SiHBr$_3$* → SiHBr$_2$* + Br* on Mo(110) / harmonic transition-state theory on rev-vdW-DF2 (remark: this method missed its lab check on barriers; it probably has a faster way to split) / log10 k$_f$(200 °C) in s⁻¹: 12.6 / log10 k$_f$(300 °C) in s⁻¹: 12.6 / log10 k$_f$(400 °C) in s⁻¹: 12.6 / lg(k$_{rev}$/s⁻¹) at 300 °C, site-normalised, unit coverages: -10.2 / log10 of the probability of reaction per surface impingement from the gas at 300 °C: 0.0
scission of a ring bond in cyclo[CCH(O)CH$_2$CH$_2$CCHCH$_2$CH]*, yielding CCHCH$_2$CHCCH$_2$CH$_2$CHO*, on Ru(0001) / harmonic transition-state theory on rev-vdW-DF2 (remark: this method missed its lab check on barriers) / log10 k$_f$(200 °C) in s⁻¹: 8.6 / log10 k$_f$(300 °C) in s⁻¹: 9.5 / log10 k$_f$(400 °C) in s⁻¹: 10.1 / log10(k$_{rev}$/s⁻¹) at 300 °C: 2.9
BHF* → BF* + H* on Rh(211) / harmonic transition-state theory on r2SCAN+rVV10//rev-vdW-DF2 (remark: the same calculation in rev-vdW-DF2 missed its lab check on barriers; the saddle is mainly another motion than the bond's breaking; the slab's lower magnetic state isn't used) / log10 k$_f$(200 °C) in s⁻¹: 12.4 / log10 k$_f$(300 °C) in s⁻¹: 12.5 / log10 k$_f$(400 °C) in s⁻¹: 12.5 / lg(k$_{rev}$/s⁻¹) at 300 °C, site-normalised, unit coverages: -2.3